Calculated properties

Within HSE06 (partly with r2SCAN force constants) + T-matrix and Boltzmann transport, substitutional Be on the Si site (BeSi) in β-N$_4$Si$_3$ (direction-averaged, q = -2, n$_{def}$ = 1e20 cm⁻³, carrier-phonon scattering not included) (remark: the same calculation in r2SCAN missed its lab check on dopants that give free carriers; the defect's scattering is probably a little low; the change in the bonds probably reaches beyond the atoms calculated; this method makes the pure crystal's conductivity far too high; a defect's relative effect may be much too large) is found to have a lattice thermal conductivity reduction at 300 K of 22 %.

A Ga atom (neighbours O at 1.81, 1.84, 1.85 and 1.91 Å; nearest metal Ga at 3.05 Å; 2.23 Å from the defect) at an O vacancy (charge +1; the missing O was bonded to 3 Ga; nearest metals Ga at 1.9 Å, Ga at 2.2 Å, Ga at 2.6 Å, Ga at 2.7 Å and Ga at 2.9 Å) in amorphous-phase Ga$_2$O$_3$ was studied in r²SCAN (remark: a learned potential made the glass; this form is never the stable one in HSE06), where its l = 0 component of the spin population in the atom's PAW augmentation sphere equals 0.003 electrons, its p-orbital spin population in the atom's PAW sphere equals 0.002 electrons and its d-projected spin population within the atomic PAW sphere equals 0.001 electrons.

The etch step (*Si)2(*SiF)SiF + NH3(g) → (*Si)2(*SiF)Si(NH2) + HF(g) (NH3 replacing F) on Si(100)-2×1 with the dangling bond of every dimer atom saturated by one F (supercell cross-section 1.18 nm²) was studied in transition-state theory on RPBE//r2SCAN+rVV10 (remark: r2SCAN+rVV10 missed its lab check on barriers; the products lie above the transition state), where its common logarithm of the rate in s⁻¹ per empty site for crossing the barrier from the gas at 1 Torr and 25 °C equals -10.8, its common logarithm of the rate in s⁻¹ per empty site for crossing the barrier from the gas at 1 Torr and 250 °C equals -5.2 and its common logarithm of the rate in s⁻¹ per empty site for crossing the barrier from the gas at 1 Torr and 600 °C equals -2.1.

Within r²SCAN, lanthanum- and fluorine-doped HfO$_2$ in the nonpolar Pbcn o-phase (3.12% of cation sites and 1.56% of anion sites, respectively) (zero external stress, random alloy modelled by one Hf$_{31}$LaO$_{63}$F SQS) (remark: not checked against measurements) is found to have a short lattice constant of the pseudocubic cell of 4.932 Å, an intermediate pseudocubic lattice parameter of 5.238 Å and a pseudocubic long-axis length of 5.752 Å.

Within r2SCAN+rVV10//rev-vdW-DF2, Al(CH$_3$) adsorbed on the Al/Ni-terminated NiAl(110) surface (remark: the same calculation in rev-vdW-DF2 missed its lab check) is found to have a formation energy with Al(s), CH$_4$(g) and H$_2$(g) as reference states of -0.39 eV.

The reaction HCl(g) → HCl(surface, split or whole) on surface formed by adsorbing HCl on bare rutile TiO$_2$(110) at an areal density of 5.2 nm⁻² (1.15 nm^2 surface supercell) was studied in RPBE//r2SCAN+rVV10 (remark: not checked against measurements; a rebuilt layer, which a real surface needn't reach; sensitive to the slab's thickness), where its cumulative average reaction energy up to this coverage, starting from zero equals -0.29 eV and its mean reaction energy between 3.5 nm⁻² and this coverage equals 0.09 eV.

Within r2SCAN on r2SCAN+rVV10 geometries, a Cl atom (in BCl2; bonded to B) of reacted BCl3 (split into BCl2 (on Co and Si) and Cl (on Co and Si)) on clean CoSi$_2$(111) surface with Si–Co–Si trilayer termination (surface coverage 0.91 nm⁻²) (remark: other products may be lower) is found to have a ground-state q$_{Bader}$(Cl) of -0.71 e, a Bader charge of Cl with the core hole (hole charge included) of -0.06 e and a Bader electrons gained by the adsorbate upon core-hole creation (overestimates the charge transfer) of 0.67.

Within HSE, H at an interstitial site in low-density amorphous InGaZnO$_4$, ρ = 5.24 g cm⁻³ (168-atom supercell, sample 7) (remark: a learned potential made the glass; the activation energy is too high, to judge by measurements) is found to have an activation energy for long-range migration out of the deepest trap site, charge +1 of 1.42 eV.

rutile-structured TiO$_2$ with 2 erbium substituted for titanium and 1 missing oxygen atom per 12 formula units (minimum-energy configuration among those tried, relaxed to σ = 0, SG P1, ideal rutile axes a ≤ b, one domain, 0 K, constant strain) was studied in DFT-LDA (remark: the same calculation in r2SCAN+rVV10 missed its lab check; the rutile cell can't hold a distortion that may lower it; functionals disagree on whether it's polar; the cell is polar, so this may be a frozen ferroelectric's response; undoped rutile TiO2 comes out much too soft), where its Tr(ε$_{static}$)/3 equals 55.3, its static relative permittivity along the a axis equals 39.1, its static permittivity ε$_b$ equals 44.7 and its static k value in the c direction equals 82.0.

SiMe3(OMe) adsorbed on amorphous SiO2 with 2.1 OSiMe3 and 2.1 OH per nm² (non-dissociative adsorption, θ = 0.69 nm⁻²) was studied in r2SCAN+rVV10 (remark: one small patch, and a learned potential made the glass), where its minimum H-bond length, surface O-H···O (H···acceptor distance) equals 1.64 Å, its largest Δr(Si–O) upon adsorption equals 0.025 Å, its largest Δr(Si–C) upon adsorption equals -0.014 Å and its largest Δr(C–O) upon adsorption equals 0.010 Å.

the gas-phase reaction GeCl4 + H2O → GeCl3(OH) + HCl was studied in CCSD(T)//PBE0-D3(BJ) (remark: not checked against measurements), where its enthalpy of reaction at 298 K equals 22.6 kJ mol⁻¹.

Within r2SCAN+rVV10, monoclinic (P21/c) ZrO2 with Sr on 6.25% of the cation sites and compensating vacancies on 3.12% of the O sites (clamped to the polar phase's (111) plane at +2% biaxial strain, in its own lowest orientation, one quasi-random Zr30Sr2O62 cell) (remark: not checked against measurements) is found to have a short lattice constant of the pseudocubic cell of 5.027 Å, an intermediate pseudocubic lattice parameter of 5.176 Å and a pseudocubic long-axis length of 5.340 Å.

Migration of the B interstitial in zinc-blende AsGa (path: the lowest for long-range travel, charge -1) was studied in HSE (remark: a rival form or path lies close; the same calculation in r2SCAN missed its lab check), where its ΔV$_m$ (> 0 if the migration barrier rises under compression) equals 2.2 Å³, its dE_m/dε for in-plane biaxial strain, (001) plane (ε > 0 in tension, min. over orientations) equals -38 meV/%, its dE_m/dε for in-plane biaxial strain, (001) plane (ε > 0 in tension, max. over orientations) equals 29 meV/%, its lowest (signed) strain coefficient of the migration energy among orientations, under uniaxial tension along [110] equals -34 meV/% and its max. dE_m/dε over orientations (uniaxial stress ∥ [110], tensile ε > 0) equals 23 meV/%.

C on N's site next to a vacancy of Al in wurtzite AlN (P63mc) (in its lowest form at each charge) was studied in HSE (remark: the pair may not be bound; not checked against measurements), where its ΔE$_{form}$ at ε$_{vol}$ = -1.5% (hydrostatic), q = -3, E$_F$ at VBM equals 180 meV, its ΔE$_{form}$ at ε$_{vol}$ = +1.5% (hydrostatic), q = -3, E$_F$ at VBM equals -196 meV, its strain-induced shift in formation energy under -2% in-plane biaxial strain on (001), q = -3, E$_F$ = E$_{VBM}$ equals 954 meV, its strain-induced shift in formation energy under +2% in-plane biaxial strain on (001), q = -3, E$_F$ = E$_{VBM}$ equals -1132 meV, its formation energy at -1% strain under [100] uniaxial stress relative to the unstrained crystal, charge state -3, energetically most favourable orientation, Fermi level at the valence band maximum equals 176 meV and its formation energy at +1% strain under [100] uniaxial stress relative to the unstrained crystal, charge state -3, energetically most favourable orientation, Fermi level at the valence band maximum equals -235 meV.

Within r²SCAN, interstitial O in amorphous In-Ga-Zn oxide (In:Ga:Zn = 5:1:6) (at a site where it rests at charge 0 as a peroxide ion, with O bonded to Ga at 1.88 Å, In at 2.37 Å, and O bonded to Zn at 2.01 Å, Zn at 2.12 Å, In at 2.36 Å) (remark: a learned potential made the glass; not checked against measurements, and a related check on crystals missed; a single hole may be bound too weakly; one site in one model; includes a lasting rearrangement of the glass) is found to have a (0/1−) acceptor level below the conduction band of 1.02 eV, a (1−/2−) double acceptor level below the conduction band of 0.51 eV, a (0/1−) acceptor level above the valence band of 0.09 eV and a (1−/2−) double acceptor level above the valence band of 0.60 eV.

pyrite-type PdSb$_2$ (after r2SCAN structural relaxation) was studied in GGA-PBEsol, where its Fermi velocity averaged over the Fermi surface equals 5.39 ×10⁵ m/s.